{"compound": "reaction in water of the HF2⁻ anion with the silicon nitride model compound Si(NH2)2F-NHSiH3 to break the Si–N bond", "system": "1 further explicit water, etchant at 1 mol/L, associative path", "method": "PBE0-D3(BJ)/SMD//B3LYP-D4", "remark": "this method missed its lab check; the change with temperature is unreliable; probably overstates the barrier, as another protonated group would leave first; with so few waters the separated reactants lie too high, so the etchant seems too reactive; ωB97M-V's Si-N barriers are far below those from measured etch rates", "log10 of the Eyring rate per bond in s⁻¹ (80 °C, 1 mol/L of etchant)": 4.6}
{"compound": "O–I pair (neutral atoms, isolated)", "system": "lowest state found, E(AB) − E(A) − E(B)", "method": "scalar-relativistic MP2", "remark": "not checked against measurements", "interaction energy (1.1 Å apart) [eV]": 40.97, "interaction energy (1.2 Å apart) [eV]": 22.56, "interaction energy (1.3 Å apart) [eV]": 11.37, "interaction energy (1.4 Å apart) [eV]": 4.713, "interaction energy (1.5 Å apart) [eV]": 0.893, "interaction energy (1.6 Å apart) [eV]": -1.089}